Simulation summary

We ran r2SCAN+rVV10 on the etch step (*O)3Si(OH) + HF(g) → (*O)2SiF(OH) + *OH (HF breaking the Si-O back bond, with a neighbouring group of the surface as the proton's relay) on amorphous SiO2 surface with an OH density of 4.1 nm⁻² (at a site where one Si atom starts bonded to O at 1.60, O at 1.63, O at 1.64, O at 1.64 Å, 1.45 nm² cell) (remark: not checked against measurements; one patch of a glass that a learned potential made; one site of one small amorphous model; the surface is metastable, as it has a lower form) and found that its initial-state adsorption energy E_ads (negative values indicate binding) is -0.66 eV.

When intact adsorbed ZrCl4 on clean monoclinic HfO2(-111) surface (coverage 0.76 per nm²) is calculated with r2SCAN on r2SCAN+rVV10 geometries (remark: partly dissociated, with a bond stretched by over 18%), the E_vac(with adsorbate) − E_vac(without adsorbate) is 0.79 eV.